Compound & Space group & Method & Result \\
\hline
Sr$_{2}$PtAuGa$_{4}$ & Amm2, orthorhombic & r2SCAN & mean atoms-in-molecules (AIM) charge on Sr 1.38 e; mean atoms-in-molecules (AIM) charge on Pt -1.50 e; mean atoms-in-molecules (AIM) charge on Au -1.32 e; mean atoms-in-molecules (AIM) charge on Ga 0.02 e \\
KCdAsCl6 & P312 & r2SCAN+rVV10 & mean atoms-in-molecules (AIM) charge on K 0.87 e; mean atoms-in-molecules (AIM) charge on Cd 1.23 e; mean atoms-in-molecules (AIM) charge on As 1.38 e; mean atoms-in-molecules (AIM) charge on Cl -0.58 e \\
CsZnAuS$_{2}$ & Cmme, orthorhombic & r2SCAN+rVV10 & mean atoms-in-molecules (AIM) charge on Cs 0.83 e; mean atoms-in-molecules (AIM) charge on Zn 0.92 e; mean atoms-in-molecules (AIM) charge on Au 0.04 e; mean atoms-in-molecules (AIM) charge on S -0.89 e \\
Hf3Pd2CuAl3 & P-62m & r2SCAN & mean atoms-in-molecules (AIM) charge on Hf 1.60 e; mean atoms-in-molecules (AIM) charge on Pd -2.45 e; mean atoms-in-molecules (AIM) charge on Cu -2.72 e; mean atoms-in-molecules (AIM) charge on Al 0.94 e \\
Pb$_{3}$SnTe$_{4}$ & Pmn2$_{1}$, orthorhombic & r2SCAN+rVV10 & mean atoms-in-molecules (AIM) charge on Pb 0.72 e; mean atoms-in-molecules (AIM) charge on Sn 0.66 e; mean atoms-in-molecules (AIM) charge on Te -0.70 e \\
Na4Ca2TiP4 & Cc & r2SCAN & mean atoms-in-molecules (AIM) charge on Na 0.82 e; mean atoms-in-molecules (AIM) charge on Ca 1.43 e; mean atoms-in-molecules (AIM) charge on Ti 1.51 e; mean atoms-in-molecules (AIM) charge on P -1.91 e \\
TiNi3-type ThPd$_{3}$ & - & r2SCAN & mean atoms-in-molecules (AIM) charge on Th 1.83 e; mean atoms-in-molecules (AIM) charge on Pd -0.61 e \\
NbPtAu & Cmcm & r2SCAN & mean atoms-in-molecules (AIM) charge on Nb 1.18 e; mean atoms-in-molecules (AIM) charge on Pt -0.92 e; mean atoms-in-molecules (AIM) charge on Au -0.27 e \\
KFe$_{3}$(HAsO$_{4}$)$_{2}$(AsO$_{4}$)$_{2}$ & C2/c, monoclinic & r2SCAN+U & mean atoms-in-molecules (AIM) charge on K 0.90 e; mean atoms-in-molecules (AIM) charge on Fe 2.01 e; mean atoms-in-molecules (AIM) charge on H 0.65 e; mean atoms-in-molecules (AIM) charge on As 2.84 e; mean atoms-in-molecules (AIM) charge on O -1.23 e \\
LaCu$_{2}$In$_{4}$ & Pnma, orthorhombic & r2SCAN & mean atoms-in-molecules (AIM) charge on La 1.36 e; mean atoms-in-molecules (AIM) charge on Cu -0.50 e; mean atoms-in-molecules (AIM) charge on In -0.09 e \\
CaSc3Ni8 & R3m & r2SCAN & mean atoms-in-molecules (AIM) charge on Ca 1.21 e; mean atoms-in-molecules (AIM) charge on Sc 1.50 e; mean atoms-in-molecules (AIM) charge on Ni -0.71 e \\
Ti$_{3}$Mn$_{2}$Ag & P4/mmm, tetragonal & r2SCAN & mean atoms-in-molecules (AIM) charge on Ti 1.15 e; mean atoms-in-molecules (AIM) charge on Mn -1.28 e; mean atoms-in-molecules (AIM) charge on Ag -0.89 e \\
Pu₂NaF₆ & I4/mmm & r2SCAN+U & mean atoms-in-molecules (AIM) charge on Na 0.92 e; mean atoms-in-molecules (AIM) charge on Pu 2.03 e; mean atoms-in-molecules (AIM) charge on F -0.83 e \\
Fe4Ir5Zn & P4/mmm & r2SCAN & mean atoms-in-molecules (AIM) charge on Fe 0.86 e; mean atoms-in-molecules (AIM) charge on Ir -0.80 e; mean atoms-in-molecules (AIM) charge on Zn 0.58 e \\
Zr9Pd11 & I4/m & r2SCAN & mean atoms-in-molecules (AIM) charge on Zr 1.65 e; mean atoms-in-molecules (AIM) charge on Pd -1.35 e \\
Mg$_{3}$AgAu$_{6}$ & P2$_{1}$/m, monoclinic & r2SCAN & mean atoms-in-molecules (AIM) charge on Mg 1.63 e; mean atoms-in-molecules (AIM) charge on Ag 0.06 e; mean atoms-in-molecules (AIM) charge on Au -0.83 e \\